Calculated properties

- a-C:H (36% H) containing one added Y atom, charge state q = +1, arithmetic mean over cells: PBEsol on r²SCAN geometries (remark: not checked against measurements; the glass is a bond-switching model; may be too low, as a lower state was found; a lower path may be missing) effective migration barrier over 10 Å, measured from the lowest site 2.48 eV
- diamond-cubic Ge, W(Ge) defect, at the measured lattice, charge 0, spin 1, about Td symmetry, nucleus: W with 4 Ge at 2.48 Å, part of the defect and with the most spin: HSE06 hybrid DFT Voronoi spin population of the atom 1.768 electrons, PAW-sphere s spin population of the atom 0.138 electrons, l = 1 component of the spin population in the atom's PAW sphere -0.001 electrons, integrated d spin density inside the atomic PAW sphere 1.367 electrons, Nf↑ − Nf↓ in the atom's PAW sphere -0.001 electrons
- interstitial F in amorphous In-Ga-Zn oxide (In:Ga:Zn = 2:2:1), at a site where it rests at charge -1 as a fluoride ion, with F bonded to Zn at 2.00 Å, In at 2.20 Å, In at 2.47 Å, Fermi level at the conduction band minimum, against ½F2: HSE06 (relaxed in HSE06) (remark: a learned potential made the glass; not checked against measurements; one site in one model; includes a lasting rearrangement of the glass) E_form, charge state -1 -3.18 eV
- reaction NiCl2* + Si* → NiCl* + SiCl* on Ni/Si-terminated NiSi(010) (axes b < a < c): RPBE//rev-vdW-DF2 (remark: the barrier may be too low, as DFT didn't follow the whole path) energy barrier measured from the isolated adsorbed reactants 0.33 eV
- amorphous InGaZnO_x (In/Ga/Zn molar ratio 2/3/1), In atom (bonded to 5 O; to 6 O without the defect; 2.85 Å from the defect) at interstitial H (charge +1; as a hydroxyl; nearest metals Ga at 2.5 Å, In at 2.7 Å, In at 2.9 Å, Zn at 3.1 Å and Ga at 3.1 Å): HSE06 on r²SCAN geometries (remark: such values missed their lab check, which had only other elements; a learned potential made the glass) ¹¹⁵In nuclear quadrupole coupling constant (C_Q) 296 MHz
- amorphous In-Zn oxide (In:Zn = 2:1), O atom (bonded to 3 In and 1 Zn; 3.55 Å from the defect) at interstitial H (charge -1; as H on metal; nearest metals Zn at 1.6 Å, Zn at 2.4 Å, In at 2.7 Å, In at 3.3 Å and In at 3.4 Å): LAK on r²SCAN geometries (remark: such values missed their lab check; a learned potential made the glass; usually not the lowest form at this charge; the sign means little, as η is near 1) C_Q(¹⁷O) -1.43 MHz
- hydrogenated silicon-rich silicon nitride (SRN, a-SiN:H, H atomic fraction 13%) represented by Si52N56H16, reaction Si-N + HBr → Si-Br + H-N of one molecule with one Si-N bond, at one 1.74 Å bond picked for a low transition state and for a low product, with the attacked Si bonded to 2 N and 2 Si, and the leaving N to 1 H and 2 Si at angles of 113° and 138° to the bond: r²SCAN+rVV10 (remark: the glass is a bond-switching model) calculated zone-center band gap of the bare supercell before adding the molecule 2.65 eV, calculated Γ-point band gap of the supercell in the pre-reaction complex 2.67 eV
- indium zinc oxide (amorphous, 1 In per 5 Zn), O atom (bonded to 3 In and 1 Zn; 2.74 Å from the defect) at an O vacancy with one H 2.6 Å away (charge +1; as H on metal; the missing O was bonded to 1 In and 3 Zn; the metals nearest to the vacant site are Zn at 2.4 Å, Zn at 2.6 Å, Zn at 2.7 Å, In at 2.9 Å and Zn at 3.1 Å): r2SCAN meta-GGA (remark: not checked against measurements; a learned potential made the glass; includes a lasting rearrangement of the glass; without the cell's charged background, about 0.2 eV higher per unit of positive charge; with the core hole its sign may differ) initial-state O 1s core-level binding energy shift relative to the O average in the defect-free film 0.11 eV, ΔEB(O 1s, initial state) with respect to the same site in the defect-free cell 0.22 eV
- orthorhombic MoN [Pnma], Cl bound to the N vacancy, Cl neighboring 6 Mo and 7 N, vacancy creation included, reference states: Cl2(g) for added Cl, elemental nitrogen for removed N: RPBE on rescaled r²SCAN geometries (remark: not checked against measurements; the defect's cell may have distorted, which slightly raises its energy) heat of solution without zero-point correction 3.82 eV, ΔE_sol (with r2SCAN ZPE correction) 3.87 eV
- NF3 adsorbate on the clean (110) face of rutile-structured SnO2, coverage 0.78 per nm², reacted: split into NO (with O from the surface, unbound) and 3 × F (on Sn), 3 F-N bonds opened: r²SCAN+rVV10 (remark: not checked against measurements; depends on the slab's thickness; other products may be lower) adsorption energy of the reacted state relative to the gas-phase molecule (negative if exothermic) -6.47 eV
- bare α-Al2O3(1-102), ordered monolayer of the carboxylic acid C5H10O2 (R-COOH → RCOO* + H*, R = butyl, H* on a surface anion), 4.11 molecules per nm², 1 per cell: rev-vdW-DF2 (remark: this kind of calculation missed its lab check; such changes were mostly too negative) coating-induced vacuum level shift without band bending -1.47 eV
- Al3Zr [I4/mmm], interstitial C next to a vacancy of Al, vacancy on the 4c Al site, D023 structure: RPBE (remark: not checked against measurements) formation energy relative to the most stable C site in the extreme Al-rich limit, where a native defect has zero formation energy 1.49 eV, formation energy relative to the most stable C site in the extreme Zr-rich limit, where a native defect has zero formation energy 0.65 eV, E_f − E_f,min for C sites at mid-range chemical potentials 1.05 eV